{"compound": "wurtzite AlN", "space_group": "P63mc", "system": "N on Al's site, charge -2, spin 1, about Cs symmetry, nucleus: Al with 4 N at 1.88 to 1.89 Å, 4.47 Å from the atom with the most spin, mean of 2 alike", "method": "DD-PBE0 on HSE06 geometries", "²⁷Al C_Q [MHz]": -0.80, "net unpaired spin inside the atomic Voronoi polyhedron [electrons]": 0.002}
{"compound": "corundum (Al2O3)", "system": "C_{Al}-V_{Al} associate, charge 0, spin 1, about C1 symmetry, nucleus: Al with 6 O at 1.89 to 1.95 Å, part of the defect, 3.71 Å from the atom with the most spin", "method": "r2SCAN on HSE06 geometries", "remark": "the ground state is unsure", "²⁷Al C_Q [MHz]": 3.48, "net unpaired spin inside the atomic Voronoi polyhedron [electrons]": 0.000}